Task: estimate the ωB97M-V//ωB97X-D3(BJ) result for the AlF2I···SiH2FI product complex formed by gas-phase ligand exchange between AlF3 and SiH2I2 (singlet state) (remark: not checked against measurements).
Answer: enthalpy at 298 K relative to the separated reactants -85.3 kJ/mol

Q: What does ωB97M-V//ωB97X-D3(BJ) give for the reactant complex of the gas-phase reaction Hf(N(CH3)2)3Cp + SiH3NHSiH3 → Hf(N(SiH3)2)(N(CH3)2)2Cp + HN(CH3)2 (singlet; second reactant: a molecular model of an imide bridge; surface modeled: silicon nitride) (remark: not checked against measurements)?
A: The enthalpy at 298 K relative to the separated reactants is -34.3 kJ/mol.

Task: estimate the PBE0-D3(BJ)//ωB97X-D3(BJ) result for the entrance complex for the AlH(CH2)(CH3) + NH3 abstraction channel of the gas-phase AlH(CH3)2 + NH2 reaction (spin-1/2 state) (remark: not checked against measurements).
Answer: enthalpy at 298 K relative to the separated reactants -139.2 kJ/mol

Task: estimate the r2SCAN-D4//ωB97X-D3(BJ) result for the pre-reactive complex for HfCl4 + B(OH)(OSiH3)2 → Hf(OB(OSiH3)2)Cl3 + HCl (gas phase) (singlet; second reactant: a molecular model of boron's hydroxyl; surface modeled: silica) (remark: not checked against measurements).
Answer: enthalpy at 298 K relative to the separated reactants -56.2 kJ/mol

Task: estimate the ωB97M-V//ωB97X-D3(BJ) result for a reaction intermediate of Ga(C2H5)3 + AlH3 → GaH(C2H5)2 + AlH2(C2H5) (ligand exchange, gas phase) (singlet, with both the reactant and the product bonds) (remark: not checked against measurements).
Answer: enthalpy at 298 K relative to the separated reactants -100.6 kJ/mol

Task: estimate the PW6B95-D3(BJ)//ωB97X-D3(BJ) result for the MoH(O)F3···BH2F product complex formed by gas-phase ligand exchange between MoOF4 and BH3 (singlet state) (remark: not checked against measurements).
Answer: enthalpy at 298 K relative to the separated reactants -60.0 kJ/mol

Task: estimate the r2SCAN-D4//ωB97X-D3(BJ) result for the product complex of the gas-phase ligand exchange Ta(CH3)3Cl2 + BH3 → TaH(CH3)2Cl2 + BH2CH3 (singlet) (remark: not checked against measurements).
Answer: enthalpy at 298 K relative to the separated reactants -155.9 kJ/mol

Q: What does ωB97M-V//ωB97X-D3(BJ) give for the association complex formed by RhCl(CO)2 and Si2H6 in the gas phase before they exchange ligands to yield RhH(CO)2 and SiH3SiH2Cl (singlet state) (remark: not checked against measurements)?
A: The enthalpy at 298 K relative to the separated reactants is -96.1 kJ/mol.